Ta-V-Mo-Ga compound Ta2VMoGa2 in P-4m2, tetragonal
functional: GGA-PBEsol
lowest optical phonon at the zone centre (negative if imaginary): 66.38 cm⁻¹